DFT results

[r²SCAN+rVV10] P-6m2 NbN (10-10)/Pm-3m KTaO3 (100) (remark: this method failed a lab check: work of separation): work of separation = 0.784 J/m²
[r²SCAN+rVV10] I4/mmm In (101)/I-42d AgInS2 (101) (remark: this method failed a lab check: work of separation): work of separation = 0.787 J/m²
[r²SCAN+rVV10] TiAl(101) on TiO2-ended SrTiO3(001) (cubic perovskite structure) (remark: this method failed a lab check: a work of adhesion's change between two substrates): work of separation = 2.05 J/m², work of adhesion (at most twice the metal's surface energy) = 2.05 J/m², contact angle = 90.0 degrees
[r²SCAN+rVV10] Pna21 ZnCl2(100) on P-3m1 MgCl2(0001): work of separation = 0.204 J/m², shortest distance across = 2.93 Å, interface dipole = 0.806 eV
[r²SCAN+rVV10] 4H SiC (11-20)/Pna21 MgSiN2 (010): work of separation = 4.34 J/m², shortest distance across = 1.79 Å, interface dipole = 1.96 eV
[r²SCAN+rVV10] I-42d CuGaTe2 (110)/I-42d CuInTe2 (110): work of separation = 0.956 J/m², shortest distance across = 2.57 Å, interface dipole = 0.0681 eV
[r²SCAN+rVV10] Fm-3m LiF (100)/Fm-3m HgF2 (100): work of separation = 0.513 J/m², shortest distance across = 1.95 Å, interface dipole = -1.11 eV
[r²SCAN+rVV10] R-3c AlF3 (10-14)/F-43m AlP (110): work of separation = 1.00 J/m², shortest distance across = 1.85 Å, interface dipole = 0.984 eV